Calculated properties

Ga2ZnPdSr2 [Ibam, #72] | r2SCAN | imaginary dielectric function ε<sub>2</sub> (interband only) at 3 eV 6.2 | imaginary dielectric function ε<sub>2</sub> (interband only) at 5 eV 4.5
Pu2ClF4 [R-3m] | r2SCAN+U | imaginary dielectric function ε<sub>2</sub> (interband only) at 3 eV 0.54 | imaginary dielectric function ε<sub>2</sub> (interband only) at 5 eV 0.96
Y<sub>2</sub>Mg<sub>3</sub> [P4/mmm] | r2SCAN | imaginary dielectric function ε<sub>2</sub> (interband only) at 0.5 eV 80 | imaginary dielectric function ε<sub>2</sub> (interband only) at 0.75 eV 50 | imaginary dielectric function ε<sub>2</sub> (interband only) at 1 eV 37 | imaginary dielectric function ε<sub>2</sub> (interband only) at 1.25 eV 29 | imaginary dielectric function ε<sub>2</sub> (interband only) at 1.5 eV 25 | imaginary dielectric function ε<sub>2</sub> (interband only) at 2 eV 16
SrLa<sub>2</sub>Zn<sub>3</sub> [P4/mmm] | r2SCAN | imaginary dielectric function ε<sub>2</sub> (interband only) at 3 eV 6.8 | imaginary dielectric function ε<sub>2</sub> (interband only) at 5 eV 5.1
TiTa<sub>3</sub>Co<sub>2</sub> [Fmm2] | r2SCAN | imaginary dielectric function ε<sub>2</sub> (interband only) at 0.5 eV 129 | imaginary dielectric function ε<sub>2</sub> (interband only) at 0.75 eV 69 | imaginary dielectric function ε<sub>2</sub> (interband only) at 1 eV 45 | imaginary dielectric function ε<sub>2</sub> (interband only) at 1.25 eV 42 | imaginary dielectric function ε<sub>2</sub> (interband only) at 1.5 eV 40 | imaginary dielectric function ε<sub>2</sub> (interband only) at 2 eV 28
LaRuGa [P4/nmm] | r2SCAN | imaginary dielectric function ε<sub>2</sub> (interband only) at 3 eV 15 | imaginary dielectric function ε<sub>2</sub> (interband only) at 5 eV 7.6
rhombohedral Sb | r2SCAN+rVV10 | imaginary dielectric function ε<sub>2</sub> (interband only) at 3 eV 12 | imaginary dielectric function ε<sub>2</sub> (interband only) at 5 eV 4.8
ScMg3Zn4 [I4/mmm] | r2SCAN | imaginary dielectric function ε<sub>2</sub> (interband only) at 3 eV 15 | imaginary dielectric function ε<sub>2</sub> (interband only) at 5 eV 4.2
VCo<sub>4</sub>Pt [P6/mmm] | r2SCAN | imaginary dielectric function ε<sub>2</sub> (interband only) at 3 eV 19 | imaginary dielectric function ε<sub>2</sub> (interband only) at 5 eV 5.5
La<sub>2</sub>PtAuZn<sub>4</sub> [Amm2] | r2SCAN | imaginary dielectric function ε<sub>2</sub> (interband only) at 0.5 eV 72 | imaginary dielectric function ε<sub>2</sub> (interband only) at 0.75 eV 47 | imaginary dielectric function ε<sub>2</sub> (interband only) at 1 eV 34 | imaginary dielectric function ε<sub>2</sub> (interband only) at 1.25 eV 26 | imaginary dielectric function ε<sub>2</sub> (interband only) at 1.5 eV 18 | imaginary dielectric function ε<sub>2</sub> (interband only) at 2 eV 19
LaAu2ZnSi [I-4m2] | r2SCAN | imaginary dielectric function ε<sub>2</sub> (interband only) at 0.5 eV 30 | imaginary dielectric function ε<sub>2</sub> (interband only) at 0.75 eV 34 | imaginary dielectric function ε<sub>2</sub> (interband only) at 1 eV 29 | imaginary dielectric function ε<sub>2</sub> (interband only) at 1.25 eV 27 | imaginary dielectric function ε<sub>2</sub> (interband only) at 1.5 eV 25 | imaginary dielectric function ε<sub>2</sub> (interband only) at 2 eV 24
Pd<sub>2</sub>Au<sub>8</sub>In [C2/m] | r2SCAN | imaginary dielectric function ε<sub>2</sub> (interband only) at 0.5 eV 47 | imaginary dielectric function ε<sub>2</sub> (interband only) at 0.75 eV 19 | imaginary dielectric function ε<sub>2</sub> (interband only) at 1 eV 11 | imaginary dielectric function ε<sub>2</sub> (interband only) at 1.25 eV 9.5 | imaginary dielectric function ε<sub>2</sub> (interband only) at 1.5 eV 11 | imaginary dielectric function ε<sub>2</sub> (interband only) at 2 eV 12